scalar-relativistic ωB97M-V predicts that an isolated pair of neutral Mn and Ga atoms (lowest electronic state found, classical scattering by the repulsive part of the potential, by centre-of-mass energy) (remark: not checked against measurements) has a transport cross-section σ_tr at E = 100 eV of 3.60 Å², a transport cross-section σ_tr at E = 300 eV of 2.18 Å², a transport cross-section σ_tr at E = 1000 eV of 1.12 Å² and a transport cross-section σ_tr at E = 3000 eV of 0.578 Å².
scalar-relativistic MP2 predicts that a neutral Y atom interacting with a neutral Rh atom in vacuum (lowest state found, classical two-body scattering using the repulsive portion of V(R), COM collision energy) (remark: not checked against measurements; less sure, as one determinant describes the pair poorly; far from CCSD(T), as second order isn't enough) has a transport cross-section σ_tr at E = 100 eV of 4.42 Å², a transport cross-section σ_tr at E = 300 eV of 2.99 Å², a transport cross-section σ_tr at E = 1000 eV of 1.74 Å² and a transport cross-section σ_tr at E = 3000 eV of 0.916 Å².
scalar-relativistic MP2 gives a neutral Li atom interacting with a neutral Br atom in vacuum (lowest state found, classical two-body scattering using the repulsive portion of V(R), COM collision energy) (remark: not checked against measurements) a transport cross-section σ_tr at E = 100 eV of 1.87 Å², a transport cross-section σ_tr at E = 300 eV of 0.938 Å² and a transport cross-section σ_tr at E = 1000 eV of 0.376 Å².
scalar-relativistic LDA gives a neutral Ge atom interacting with a neutral Au atom in vacuum (lowest state found, classical two-body scattering using the repulsive portion of V(R), COM collision energy) (remark: not checked against measurements) a transport cross-section σ_tr at E = 100 eV of 4.69 Å², a transport cross-section σ_tr at E = 300 eV of 3.10 Å², a transport cross-section σ_tr at E = 1000 eV of 1.75 Å² and a transport cross-section σ_tr at E = 3000 eV of 0.976 Å².
scalar-relativistic r²SCAN predicts that an isolated pair of neutral I and Cs atoms (lowest electronic state found, classical scattering by the repulsive part of the potential, by centre-of-mass energy) (remark: not checked against measurements) has a transport cross-section σ_tr at E = 100 eV of 6.80 Å², a transport cross-section σ_tr at E = 300 eV of 4.09 Å², a transport cross-section σ_tr at E = 1000 eV of 2.21 Å² and a transport cross-section σ_tr at E = 3000 eV of 1.15 Å².
scalar-relativistic ωB97M-V predicts that a neutral K atom interacting with a neutral Hg atom in vacuum (lowest state found, classical two-body scattering using the repulsive portion of V(R), COM collision energy) (remark: not checked against measurements) has a transport cross-section σ_tr at E = 100 eV of 4.68 Å², a transport cross-section σ_tr at E = 300 eV of 2.84 Å², a transport cross-section σ_tr at E = 1000 eV of 1.55 Å² and a transport cross-section σ_tr at E = 3000 eV of 0.804 Å².
scalar-relativistic Hartree-Fock predicts that a neutral Ge atom interacting with a neutral Pb atom in vacuum (lowest state found, classical two-body scattering using the repulsive portion of V(R), COM collision energy) (remark: not checked against measurements) has a transport cross-section σ_tr at E = 100 eV of 4.94 Å², a transport cross-section σ_tr at E = 300 eV of 3.22 Å², a transport cross-section σ_tr at E = 1000 eV of 1.84 Å² and a transport cross-section σ_tr at E = 3000 eV of 1.01 Å².
scalar-relativistic LDA gives an isolated pair of neutral Zr and Nb atoms (lowest electronic state found, classical scattering by the repulsive part of the potential, by centre-of-mass energy) (remark: not checked against measurements) a transport cross-section σ_tr at E = 100 eV of 4.52 Å², a transport cross-section σ_tr at E = 300 eV of 3.01 Å², a transport cross-section σ_tr at E = 1000 eV of 1.69 Å² and a transport cross-section σ_tr at E = 3000 eV of 0.877 Å².
scalar-relativistic r²SCAN predicts that a neutral Br atom interacting with a neutral Ta atom in vacuum (lowest state found, classical two-body scattering using the repulsive portion of V(R), COM collision energy) (remark: not checked against measurements) has a transport cross-section σ_tr at E = 100 eV of 4.90 Å², a transport cross-section σ_tr at E = 300 eV of 3.12 Å², a transport cross-section σ_tr at E = 1000 eV of 1.74 Å² and a transport cross-section σ_tr at E = 3000 eV of 0.975 Å².
scalar-relativistic MP2 gives a neutral Ta atom interacting with a neutral Bi atom in vacuum (lowest state found, classical two-body scattering using the repulsive portion of V(R), COM collision energy) (remark: not checked against measurements) a transport cross-section σ_tr at E = 100 eV of 6.05 Å² and a transport cross-section σ_tr at E = 300 eV of 3.95 Å².
scalar-relativistic CCSD(T) predicts that a neutral Mo atom interacting with a neutral Ir atom in vacuum (lowest state found, classical two-body scattering using the repulsive portion of V(R), COM collision energy) (remark: not checked against measurements) has a transport cross-section σ_tr at E = 100 eV of 4.81 Å², a transport cross-section σ_tr at E = 300 eV of 3.29 Å², a transport cross-section σ_tr at E = 1000 eV of 1.97 Å² and a transport cross-section σ_tr at E = 3000 eV of 1.11 Å².
scalar-relativistic ωB97M-V predicts that a neutral Ta atom interacting with a neutral Tl atom in vacuum (lowest state found, classical two-body scattering using the repulsive portion of V(R), COM collision energy) (remark: not checked against measurements) has a transport cross-section σ_tr at E = 100 eV of 5.87 Å², a transport cross-section σ_tr at E = 300 eV of 3.82 Å², a transport cross-section σ_tr at E = 1000 eV of 2.26 Å² and a transport cross-section σ_tr at E = 3000 eV of 1.32 Å².
scalar-relativistic LDA predicts that a neutral Sc atom interacting with a neutral Re atom in vacuum (lowest state found, classical two-body scattering using the repulsive portion of V(R), COM collision energy) (remark: not checked against measurements) has a transport cross-section σ_tr at E = 100 eV of 3.91 Å², a transport cross-section σ_tr at E = 300 eV of 2.58 Å², a transport cross-section σ_tr at E = 1000 eV of 1.48 Å² and a transport cross-section σ_tr at E = 3000 eV of 0.787 Å².
scalar-relativistic r²SCAN predicts that a neutral B atom interacting with a neutral Ca atom in vacuum (lowest state found, classical two-body scattering using the repulsive portion of V(R), COM collision energy) (remark: not checked against measurements) has a transport cross-section σ_tr at E = 100 eV of 1.99 Å², a transport cross-section σ_tr at E = 300 eV of 1.04 Å², a transport cross-section σ_tr at E = 1000 eV of 0.409 Å² and a transport cross-section σ_tr at E = 3000 eV of 0.155 Å².
scalar-relativistic LDA gives a neutral Be atom interacting with a neutral Re atom in vacuum (lowest state found, classical two-body scattering using the repulsive portion of V(R), COM collision energy) (remark: not checked against measurements) a transport cross-section σ_tr at E = 100 eV of 2.32 Å², a transport cross-section σ_tr at E = 300 eV of 1.32 Å², a transport cross-section σ_tr at E = 1000 eV of 0.624 Å² and a transport cross-section σ_tr at E = 3000 eV of 0.276 Å².
scalar-relativistic Hartree-Fock predicts that a neutral Ge atom interacting with a neutral Re atom in vacuum (lowest state found, classical two-body scattering using the repulsive portion of V(R), COM collision energy) (remark: not checked against measurements) has a transport cross-section σ_tr at E = 100 eV of 4.73 Å², a transport cross-section σ_tr at E = 300 eV of 2.98 Å², a transport cross-section σ_tr at E = 1000 eV of 1.68 Å² and a transport cross-section σ_tr at E = 3000 eV of 0.945 Å².
scalar-relativistic CCSD(T) predicts that a neutral Ti atom interacting with a neutral Sb atom in vacuum (lowest state found, classical two-body scattering using the repulsive portion of V(R), COM collision energy) (remark: not checked against measurements; less sure, as one determinant describes the pair poorly) has a transport cross-section σ_tr at E = 100 eV of 4.70 Å², a transport cross-section σ_tr at E = 300 eV of 2.84 Å², a transport cross-section σ_tr at E = 1000 eV of 1.45 Å² and a transport cross-section σ_tr at E = 3000 eV of 0.743 Å².
scalar-relativistic CCSD(T) gives a neutral Cl atom interacting with a neutral Co atom in vacuum (lowest state found, classical two-body scattering using the repulsive portion of V(R), COM collision energy) (remark: not checked against measurements) a transport cross-section σ_tr at E = 100 eV of 2.93 Å², a transport cross-section σ_tr at E = 300 eV of 1.77 Å², a transport cross-section σ_tr at E = 1000 eV of 0.935 Å² and a transport cross-section σ_tr at E = 3000 eV of 0.441 Å².
scalar-relativistic CCSD(T) gives a neutral P atom interacting with a neutral As atom in vacuum (lowest state found, classical two-body scattering using the repulsive portion of V(R), COM collision energy) (remark: not checked against measurements) a transport cross-section σ_tr at E = 100 eV of 3.42 Å², a transport cross-section σ_tr at E = 300 eV of 1.97 Å², a transport cross-section σ_tr at E = 1000 eV of 1.00 Å² and a transport cross-section σ_tr at E = 3000 eV of 0.468 Å².
scalar-relativistic ωB97M-V predicts that a neutral Ag atom interacting with a neutral Hf atom in vacuum (lowest state found, classical two-body scattering using the repulsive portion of V(R), COM collision energy) (remark: not checked against measurements) has a transport cross-section σ_tr at E = 100 eV of 5.05 Å², a transport cross-section σ_tr at E = 300 eV of 3.31 Å², a transport cross-section σ_tr at E = 1000 eV of 1.95 Å² and a transport cross-section σ_tr at E = 3000 eV of 1.11 Å².
scalar-relativistic PBE0 predicts that a neutral Y atom interacting with a neutral Pd atom in vacuum (lowest state found, classical two-body scattering using the repulsive portion of V(R), COM collision energy) (remark: not checked against measurements) has a transport cross-section σ_tr at E = 100 eV of 4.58 Å², a transport cross-section σ_tr at E = 300 eV of 3.03 Å², a transport cross-section σ_tr at E = 1000 eV of 1.76 Å² and a transport cross-section σ_tr at E = 3000 eV of 0.928 Å².
scalar-relativistic MP2 predicts that a neutral K atom interacting with a neutral Pt atom in vacuum (lowest state found, classical two-body scattering using the repulsive portion of V(R), COM collision energy) (remark: not checked against measurements) has a transport cross-section σ_tr at E = 100 eV of 4.20 Å², a transport cross-section σ_tr at E = 300 eV of 2.68 Å², a transport cross-section σ_tr at E = 1000 eV of 1.50 Å² and a transport cross-section σ_tr at E = 3000 eV of 0.782 Å².
scalar-relativistic MP2 gives a neutral Si atom interacting with a neutral La atom in vacuum (lowest state found, classical two-body scattering using the repulsive portion of V(R), COM collision energy) (remark: not checked against measurements; less sure, as one determinant describes the pair poorly) a transport cross-section σ_tr at E = 100 eV of 4.61 Å² and a transport cross-section σ_tr at E = 300 eV of 2.64 Å².
scalar-relativistic Hartree-Fock predicts that a neutral Br atom interacting with a neutral Ir atom in vacuum (lowest state found, classical two-body scattering using the repulsive portion of V(R), COM collision energy) (remark: not checked against measurements) has a transport cross-section σ_tr at E = 100 eV of 4.90 Å², a transport cross-section σ_tr at E = 300 eV of 3.21 Å², a transport cross-section σ_tr at E = 1000 eV of 1.82 Å² and a transport cross-section σ_tr at E = 3000 eV of 1.01 Å².